rev-vdW-DF2 run on CI2Y2 (R-3m, no. 166) finished: density = 5.52 g/cm³
r2SCAN meta-GGA run on Ag6HgS7 (R3, no. 146) finished: computed least direct gap = 1.65 eV
r2SCAN+rVV10 run on BrSrTe2 (Cmcm, no. 63) finished: formation energy = -1.38 eV per atom
r2SCAN+rVV10 run on rock-salt BiY (Fm-3m, no. 225) finished: volume = 31.1 Å³ per atom
r2SCAN+rVV10 run on Lu5Ni2Sb (I4/mcm) finished: highest plasma frequency of any direction = 2.34 eV, ratio of the middle to the lowest plasma frequency = 1.0
r2SCAN meta-GGA run on Br2Ge (Pnma, no. 62) finished: electronic permittivity = 4.47, lowest optical vibration at Γ = 14 cm⁻¹, highest vibration at Γ, with the longitudinal shift = 241 cm⁻¹
r2SCAN meta-GGA run on CsLaO8Se2 (P21/c, no. 14) finished: volume = 17.1 Å³ per atom
HSE06 hybrid DFT run on AsS2Sb2 (C2/m, no. 12) finished: computed least direct gap = 0.84 eV
PBEsol, fully quasi-harmonic run on Ge3InSi6 (I-4m2, no. 119) finished: mean linear thermal expansion at 300 K in the full quasi-harmonic approximation by PBEsol = 3.0 10⁻⁶/K
r2SCAN+rVV10 run on Cl4F2SnTl2 (C2/m, no. 12) finished: formation energy = -1.69 eV per atom
r2SCAN meta-GGA run on Se4SiSn2 (Pc, no. 7) finished: density = 4.35 g/cm³, cohesive energy = 3.49 eV/atom
r2SCAN meta-GGA run on BaGeMg (Pnma, no. 62) finished: density = 4.54 g/cm³, energy above competing phases = 51 meV/atom, cohesive energy = 3.13 eV/atom; vs expt.: BaGeMg (anti-PbFCl type, P4/nmm): density = 4.54 g/cm³ (directly measured density)
r2SCAN+rVV10 run on BaGaGeH (P3m1) finished: computed Kane energy of the transition across the least direct gap = 13.61 eV
HSE06 hybrid DFT run on BO3Sb (Pc, no. 7) finished: computed least direct gap = 5.02 eV
r2SCAN+rVV10 with independent particles and HSE06's gap, at 589 nm run on Br3LaO (Cmc21, no. 36) finished: birefringence at 589 nm, if that lies below the direct gap = 0.713, refractive index at 589 nm, if that lies below the direct gap = 2.16
r2SCAN meta-GGA run on BeTe3Zn2 (Cc, no. 9) finished: electron effective mass = 0.31 electron masses